First-principles data

compound	space group	functional	optical absorption per unit volume of a small spherical particle in water between 400 and 700 nm [μm²/μm³]	optical absorption per unit volume of a small spherical particle in water between 700 and 1350 nm [μm²/μm³]
Li5Pd6Sn	Cmmm	r²SCAN	23	4.5
PdTi2S4	C2/m	r²SCAN	17	8.1
Ti2Mo2Rh	I4/mmm	r²SCAN	9.3	3.2
ScPdZnAl	F-43m	r²SCAN	21	4.2
BaNi6As2	P4/mmm	r²SCAN	26	5.7
Mg4Au2Ge	R-3m	r²SCAN	11	3.5
LaMoPO	P4/nmm	r²SCAN	12	3.3
FePd5Cu4	P4/mmm	r²SCAN	18	4.0
Ti6RhP2	P-62m	r²SCAN	14	3.7
Mg4AgGa5	P4/mmm	r²SCAN	8.9	1.7
Sr2Sc2Si2O	I4/mmm	r²SCAN	16	5.2
Hf2TiCu	P4/mmm	r²SCAN	17	3.6
LiTh2Si2	P4/mbm	r²SCAN	13	4.2
Ni5CuGa6	Cmmm	r²SCAN	20	9.5
BaPtBi2	Cmcm	r²SCAN+rVV10	20	7.3
Sr3GaAlGe2	Imm2	r²SCAN	12	3.9
Hf2Rh4Pd2B	I4/mmm	r²SCAN	8.7	3.0
In8GaSn2	Immm	r²SCAN	4.6	1.2
Sc3Ni2Ga	P4/mmm	r²SCAN	16	9.1
GdCo2B2	I4/mmm	r²SCAN	18	6.3
SrCu3P2	C2/m	r²SCAN	13	6.2
Y3Mo2N6	I4/mmm	r²SCAN	11	17
CaRu2GeN	Cmcm	r²SCAN	14	5.8
SrRhInSn	R3m	r²SCAN	28	8.5